{"compound": "Al(CH3)3 adsorbate on the Al termination of Al3Ta(110) with an existing CH3O adlayer (8.6 CH3O nm⁻²)", "system": "periodic surface cell of 1.4 square nanometres", "method": "RPBE//rev-vdW-DF2", "remark": "the layer has a lower arrangement that the search missed; a rough estimate, and no saddle; the path's top lies elsewhere", "ΔE_pen of the molecule through the layer, relative to the free gas-phase molecule [eV]": 4.29}
{"compound": "MoBr4 adsorbed on (112)-oriented, Si-terminated tetragonal MoSi2 after prior adsorption of 6.5 Br atoms/nm²", "system": "periodic surface cell of 1.24 square nanometres", "method": "rev-vdW-DF2", "remark": "the layer has a lower arrangement that the search missed; a rough estimate, and no saddle; the path's top lies elsewhere", "ΔE_pen of the molecule through the layer, relative to the free gas-phase molecule [eV]": 1.76}
{"compound": "SiH3N(CH3)2 adsorbate on the Si termination of NbSi2(10-12) with an existing CH3 adlayer (7.8 CH3 nm⁻²)", "system": "periodic surface cell of 1.53 square nanometres", "method": "rev-vdW-DF2", "remark": "may include a further rebuilding of the surface; a rough estimate, and no saddle; the path's top lies elsewhere", "ΔE_pen of the molecule through the layer, relative to the free gas-phase molecule [eV]": 0.47}
{"compound": "IrCl(CO)3 adsorbed on Si-terminated IrSi(011) (axes b < a < c) precovered with 7.6 I per nm²", "system": "1.57 nm² cell", "method": "optB88-vdW//rev-vdW-DF2", "remark": "a rough estimate, and no saddle", "ΔE_pen of the molecule through the layer, relative to the free gas-phase molecule [eV]": 1.69}
{"compound": "TiBr4 adsorbed on Al-terminated γ-TiAl(110) precovered with 3.7 CH3CH(CH2)CH3 per nm²", "system": "periodic surface cell of 1.37 square nanometres", "method": "rev-vdW-DF2", "remark": "may include a further rebuilding of the surface; a rough estimate, and no saddle", "ΔE_pen of the molecule through the layer, relative to the free gas-phase molecule [eV]": 1.06}
{"compound": "Si2H6 adsorbed on Ru(0001) precovered with 3.1 Me-amd per nm²", "system": "1.59 nm² cell, Me-amd: N,N'-dimethylacetamidinate", "method": "rev-vdW-DF2", "remark": "a rough estimate, and no saddle", "ΔE_pen of the molecule through the layer, relative to the free gas-phase molecule [eV]": 0.32}
{"compound": "Al(CH3)3 on Cl/Mo(110) at an Cl precoverage of 8.0 atoms/nm²", "system": "periodic surface cell of 1.12 square nanometres", "method": "optB88-vdW//rev-vdW-DF2", "remark": "a rough estimate, and no saddle; the path's top lies elsewhere", "ΔE_pen of the molecule through the layer, relative to the free gas-phase molecule [eV]": 0.29}
{"compound": "Ni(CO)4 at Ni-terminated Ni2Si(100) (δ phase, b < a < c axis convention) precovered by 5.7 CH3 per nm²", "system": "periodic surface cell of 1.05 square nanometres", "method": "rev-vdW-DF2", "remark": "a rough estimate, and no saddle; the path's top lies elsewhere", "ΔE_pen of the molecule through the layer, relative to the free gas-phase molecule [eV]": 0.35}
{"compound": "SiH3CH3 adsorbate on the Si termination of TaSi2(10-12) with an existing N(CH3)2 adlayer (3.9 N(CH3)2 nm⁻²)", "system": "periodic surface cell of 1.53 square nanometres", "method": "r2SCAN+rVV10//rev-vdW-DF2", "remark": "a rough estimate, and no saddle", "ΔE_pen of the molecule through the layer, relative to the free gas-phase molecule [eV]": 0.15}
{"compound": "SiH2Cl2 adsorbed on the Ru/Si-terminated (110) facet of RuSi with CsCl-type structure at an Cl precoverage of 7.2 per nm²", "system": "periodic surface cell of 0.97 square nanometres", "method": "r2SCAN+rVV10//rev-vdW-DF2", "remark": "a rough estimate, and no saddle", "ΔE_pen of the molecule through the layer, relative to the free gas-phase molecule [eV]": 0.12}